Crystal  Space group  Theory  Volume [Å³/atom]
ordered Ga₀.₂₅Al₀.₇₅Sb  P4̄m2  DFT-PBEsol  29.0